Simulation summary

Crystal  Case  Method  Adsorbate-modified work function [eV]
clean (0001) surface of ruthenium  intact adsorbed CO2, adsorbed at a surface density of 0.99 × 10¹⁴ per cm²  r²SCAN on r²SCAN+rVV10 geometries  5.44